Crystal & System & Method & Remark & Energy with respect to the bulk monoclinic (P21/c) phase and isolated H₂O at 0 K [meV per cation] & Energy of the uncleaved crystal above the bulk monoclinic phase (space group P21/c) [meV per cation] \\
\hline
isolated slab with 8 metal-atom layers built from bulk P21/c Hf₀.₅Zr₀.₅O₂ in the (110) orientation & alternating Hf/Zr layers, coverage of 1 H₂O per 38 Å² surface cell on each side & r2SCAN+rVV10 & not checked against measurements & 284.7 & 0.4 \\